rVV10 run on C₁₆H₁₄IN₃Se₂ (space group No. 1) (remark: doubtful: the cell isn't fully relaxed) finished: harmonic mean of the directional hole effective masses = 3.568 m_e
r²SCAN run on C₈H₄Cr₂Te₈P₂ (space group No. 64) finished: harmonic mean of the directional hole effective masses = 2.378 m_e
HSE06+D3 run on C2H6Cd (space group P21/c) (remark: doubtful) finished: harmonic mean of the directional hole effective masses = 1.385 m_e
GGA-PBEsol run on ordered ZnSe₀.₂Te₀.₈ (space group No. 8), +3% [001] uniaxial strain, lateral dimensions fixed finished: harmonic mean of the directional hole effective masses = 0.178 m_e, strain-induced change in total energy = 6.674 meV atom⁻¹, σ (uniaxial, tension positive) = 2.750 GPa
r²SCAN run on TlInF6 (space group R-3), on the lattice of TlGaF6 (remark: doubtful) finished: harmonic mean of the directional hole effective masses = 1.917 m_e
GGA-PBEsol run on Li3NbS2Se2 (space group Cc), Cc order with 67% unlike pairs (remark: doubtful) finished: harmonic mean of the directional hole effective masses = 1.880 m_e
GGA-PBEsol run on Ba₂SrTi₃O₉ (space group No. 38) (remark: doubtful) finished: harmonic mean of the directional hole effective masses = 1.179 m_e
LDA+U run on ordered BaMg₀.₅Hg₀.₅O₂ (space group No. 10) (remark: doubtful) finished: harmonic mean of the directional hole effective masses = 1.320 m_e